## a single Al adatom on Cu(100) under 1.5% of biaxial tension
r2SCAN+rVV10 results
remark: this method missed its lab check on metal adatoms
adsorption energy relative to the free atom (negative = bound): -3.813 eV

## non-crystalline SiO$_{2}$ with 4.1 F atoms per square nanometre, etch step (*O)2SiF2 + CF3(g) → (*O)SiF2• + *OCF3 (CF3• breaking the Si-O back bond, from the O side; once the site has reacted with 1 HF), site with one Si atom initially bonded to two F (1.56, 1.57 Å) and two O (1.60, 1.60 Å), 1.45 nm² surface cell
HSE06-D3(BJ)//r2SCAN+rVV10 results
remark: this method missed its lab check on barriers; one patch of a glass that a learned potential made; one site of one small amorphous model; semilocal DFT tends to lower or remove radicals' barriers; the surface is metastable, as it has a lower form
reaction barrier with respect to the adsorbed reactant: 3.78 eV
activation energy of the reverse reaction: 2.44 eV
overall activation barrier (maximum energy increase from any state to a subsequent one): 3.78 eV

## (Mg, La) co-substituted perovskite BaTiO$_{3}$ (1 Mg on Ti sites and 2 La on Ba sites per 8 formula units), lowest-total-energy arrangement found, relaxed lattice and positions, Amm2, c ≥ b ≥ a pseudocubic, uniform single domain at 0 K, cell held fixed
DFT (LDA) results
remark: the same calculation in r2SCAN+rVV10 missed its lab check; a very soft mode makes the permittivity uncertain along one axis; functionals disagree on whether it's polar; the cell is polar, so this may be a frozen ferroelectric's response
mean static relative permittivity: 308
static dielectric constant ε$_{0}$ in the a direction: 790
ε$_{b}$(0): 69.5
static dielectric constant along c: 69.5

## amorphous indium gallium zinc oxide with an atomic ratio of In:Ga:Zn = 10:1:1, O atom (bonded to 3 In and 1 Zn; 2.87 Å from the defect) at an O vacancy (charge +2; the missing O was bonded to 2 In and 1 Ga; nearest metals Ga at 2.1 Å, In at 2.4 Å, In at 2.4 Å, Zn at 2.9 Å and In at 3.5 Å)
DFT-r2SCAN results
remark: not checked against measurements; a learned potential made the glass; without the cell's charged background, about 0.2 eV higher per unit of positive charge; with the core hole its sign may differ
initial-state chemical shift of the O 1s binding energy from its mean in the defect-free film: 0.42 eV
initial-state contribution to the O 1s binding energy shift, referenced to the same atom with no defect present: 0.17 eV

## PtCoO2 in R-3m, delafossite structure, in shear on (0001) along [0-110], other stresses relaxed
DFT-r2SCAN results
remark: this method missed its lab check; run without spin, though a magnetic state lies lower at the highest stress
ideal shear strength (ISS) taken as the first peak in true stress: 35.5 GPa
ideal-strength-to-shear-modulus ratio: 0.416

## wurtzite AlN, Y-N pair (Y$_\text{Al}$–N$_\text{i}$), charge +2, spin 1/2, about C1 symmetry, nucleus: Al with 4 N at 1.82 to 1.96 Å, 2.79 Å from the atom with the most spin
PBEsol on HSE06 geometries results
remark: the isotropic part lacks core polarization
isotropic component of the aluminum-27 hyperfine interaction: 33.4 MHz
²⁷Al anisotropic hyperfine constant b (A∥ = a + 2b): 7.45 MHz

## solution-phase reaction SiF$_{3}$(SiH$_{3}$) + S(O)$_{2}$(OH)(OOH) → SiF$_{3}$(OSiH$_{3}$) + H$_{2}$SO$_{4}$ (solvent: water), 1 mol dm⁻³ in pure water, undissociated forms, no explicit solvent
PBE0-D3(BJ)/SMD//B3LYP-D4 results
remark: checked against only a few measurements
Gibbs free energy of reaction at 25 °C: -532.5 kJ/mol

## ferroelectric orthorhombic HfO$_{2}$, F-Y pair (FO–YHf), lowest formation energy configuration for each q
DFT-r2SCAN results
remark: the supercell may bias an open shell's anisotropy; not checked against measurements
formation energy shift per percent of tensile biaxial (001) strain, q = +1, at E$_{F}$ = E$_{V}$: -113 meV/%
formation energy change per unit tensile strain under [100] uniaxial stress, q = +1, E$_{F}$ at the valence band maximum: -19 meV/%

## Ni(111) with its terrace covered by 4.8 Cl per nm², etch step *NiCl + *Cl → NiCl2(g) (the Ni is an adatom, and takes Cl from the terrace), 0.83 nm² slab cell
rev-vdW-DF2//r2SCAN+rVV10 results
remark: not checked against measurements; another form of the site takes a further ligand with no barrier
reaction energy excluding product desorption: -0.23 eV
reaction energy to the adsorbed product in its lowest form found: -0.47 eV

## Ni2Si in Pnma, Zn migration by the vacancy mechanism, on Ni's site, paired with a vacancy of Ni, axes b < a < c
PBEsol on r2SCAN geometries results
remark: not checked against measurements
solute–vacancy binding enthalpy at 0 K (positive when the pair is bound): 0.17 eV

## Mo substituting for Si at the coincidence interface of tetragonal MoSi2(110) with Ta-terminated WC-type TaN(0001), one antisite atom per 0.71 nm², matched at 4:9 surface cells, rotated by 0.1°, TaN strained by 2.8% and 2.5%
RPBE results
remark: the same calculation in r2SCAN missed its lab check; an idealized interface, with no sites tried inside the TaN; the conductor would break within itself first
work-of-separation change per antisite atom, Rice–Wang, TaN fracture surface (embrittling if negative): 0.89 eV

## gaseous Me2SO, name: dimethyl sulfoxide
binary-encounter-Bethe (BEB) theory on G0W0 levels//ωB97X-D3(BJ) results
remark: not checked against measurements
electron-impact total ionization cross section (TICS) at 70 eV: 11.3 Å²
electron-impact total ionization cross section (TICS) at 100 eV: 11.1 Å²
electron-impact total ionization cross section (TICS) at 200 eV: 8.86 Å²
electron-impact total ionization cross section (TICS) at 500 eV: 5.23 Å²
electron-impact total ionization cross section (TICS) at 1000 eV: 3.17 Å²

## C in Fd-3m, C vacancy at the 90° Shockley partial, Burgers vector 1/6⟨112⟩, line along ⟨110⟩, glide plane (111), core structure: glide set, with the double-period reconstruction, one defect per 10.1 Å of line
dielectric-dependent r2SCAN hybrid on r2SCAN geometries results
remark: the same calculation in r2SCAN missed its lab check in Si
dislocation binding energy with the Fermi level at the middle of the band gap, positive if attractive, defect charge -1 in the bulk and 0 at the dislocation core: 2.60 eV

## the reactant complex of the gas-phase ligand exchange NbHCl4 + BH3 → NbH2Cl3 + BH2Cl, singlet
ωB97X-D3(BJ) results
order of the additional hydrogen-boron bond between the two reacting species from Mayer analysis: 0.64
Hirshfeld group charge Q of the atoms originating from the first reactant: 0.11 e

## H adatom on Ir(211) precovered with 12.8 F atoms per nm², slab cell with a surface area of 1.09 nm²
r2SCAN+rVV10//rev-vdW-DF2 results
remark: the same calculation in rev-vdW-DF2 missed its lab check on clean surfaces
ΔE$_{form}$, H$_{2}$(g) reference: -0.41 eV
change in adsorbate binding energy from the clean surface (positive = weakened, negative = strengthened): 0.50 eV

## indium gallium oxide (amorphous, 1 In per 5 Ga), O vacancy holding one H (charge 0; as H on metal; the missing O was bonded to 1 In and 2 Ga; nearest metals Ga at 1.7 Å, In at 1.9 Å, Ga at 2.3 Å, Ga at 3.3 Å and In at 3.4 Å)
HSE06 on r2SCAN geometries results
remark: not checked against measurements; a learned potential made the glass; this form is never the stable one in HSE06
RMS field spread σ$_{B}$ of the whole In, Ga and H EPR hyperfine pattern about its center of gravity: 125.9 mT
standard deviation of the full EPR spectrum due to In, Ga and H hyperfine splittings excluding the largest-contributing nucleus: 38.5 mT
effective fraction of the ~180-atom cell over which the spin is delocalised (participation ratio): 0.028